Calculated properties

Crystal & Symmetry & Functional & Work function φ [eV] \\
\hline
Ni$_5$Pd$_7$(310) & C2/m & r²SCAN & 4.84 \\
Sc$_3$C$_2$(0001) & R$\bar{3}$m & r2SCAN+rVV10 & 3.88 \\
Pt$_2$Ge$_3$(301) & Pnma & r²SCAN & 4.68 \\
NbMoB(101) & Cmcm & PBEsol & 4.57 \\